DFT results

MoSeTe [R3m, rhombohedral] was studied in PBE+D3(BJ), where its hole mass (harmonic mean over directions) equals 1.065 m_e.

Within PBEsol+D3, HgP₂ [P4₃2₁2, tetragonal] (remark: doubtful) is found to have a hole mass (harmonic mean over directions) of 0.331 m_e.

Mg₃Sn₂O₅ [I4/mmm, tetragonal] was studied in PBEsol+U, where its hole mass (harmonic mean over directions) equals 0.856 m_e.

SnSi₉ [Cm, monoclinic] was studied in GFN1-xTB (tight binding), where its hole mass (harmonic mean over directions) equals 0.263 m_e.